{"formula": "Ba₂SnS₅", "sg": "No. 14", "xc": "r2SCAN+rVV10", "C11 [GPa]": 67.4, "C12 [GPa]": 27.2, "C13 [GPa]": 24.5, "C22 [GPa]": 42.7, "C23 [GPa]": 27.4, "C33 [GPa]": 76.7}
{"formula": "W₂FeB₂", "sg": "No. 71", "xc": "r2SCAN", "C44 [GPa]": 156, "C55 [GPa]": 270, "C66 [GPa]": 243}
{"formula": "LaBiO3", "sg": "Pnma", "xc": "r2SCAN", "C44 [GPa]": 57.2, "C55 [GPa]": 32.6, "C66 [GPa]": 27.2}
{"formula": "Ba₃AlO₄F", "sg": "No. 62", "xc": "r2SCAN", "C11 [GPa]": 128, "C12 [GPa]": 59.9, "C13 [GPa]": 49.6, "C22 [GPa]": 150, "C23 [GPa]": 66.3, "C33 [GPa]": 108}
{"formula": "MgTiRh₄Zn₂", "sg": "No. 123", "xc": "r2SCAN", "C11 [GPa]": 304, "C12 [GPa]": 109, "C13 [GPa]": 140, "C33 [GPa]": 252, "C44 [GPa]": 97.6, "C66 [GPa]": 65.7}
{"formula": "Sr₃Pd₈In", "sg": "No. 160", "xc": "r2SCAN", "C11 [GPa]": 133, "C12 [GPa]": 78.3, "C13 [GPa]": 72.8, "C33 [GPa]": 153, "C44 [GPa]": 24.7, "C14 [GPa]": -0.1}
{"formula": "Ni8GaGe2", "sg": "Immm", "xc": "r2SCAN", "C44 [GPa]": 108, "C55 [GPa]": 88.9, "C66 [GPa]": 109}
{"formula": "Sr₃Au₄Zn₂", "sg": "No. 12", "xc": "r2SCAN", "C46 [GPa]": -2.2}
{"formula": "Sn(SO4)2·2H2O", "sg": "P21/c", "xc": "r2SCAN+rVV10", "C46 [GPa]": -12.5}
{"formula": "potassium nitrite (KNO₂)", "sg": "No. 8", "xc": "r2SCAN", "C44 [GPa]": 8.4, "C55 [GPa]": 11.2, "C66 [GPa]": 2.9, "C15 [GPa]": 8.6, "C25 [GPa]": -5.4, "C35 [GPa]": 0.7}
{"formula": "Pd₄CuSb", "sg": "No. 65", "xc": "r2SCAN", "C44 [GPa]": 80.1, "C55 [GPa]": 2.9, "C66 [GPa]": 75.5}
{"formula": "NbMoSe₄", "sg": "No. 187", "xc": "r2SCAN+rVV10", "C11 [GPa]": 167, "C12 [GPa]": 49.8, "C13 [GPa]": 10.8, "C33 [GPa]": 49.2, "C44 [GPa]": 11.4}